Computed values

| Compound | System | Theory | Remark | ΔE from the pre-impact slab and free projectile to the relaxed slab and everything that left it, at rest [eV] |
|---|---|---|---|---|
| adsorbate-free buckled-dimer Si(100)-p(2×2) surface | one impact of a neutral 50 eV Ar atom, incident at 75° from the normal, on a line that passes 0.90 Å from Si at the top and 1.96 Å from Si 0.7 Å below the top, slab at 0 K | r2SCAN meta-GGA | not checked against measurements; one trajectory, not a mean; too near zero to tell its sign | 0.01 |